RbCrV2O7 (P2/c) by r2SCAN+U -> V/N 12.5 Å³ per atom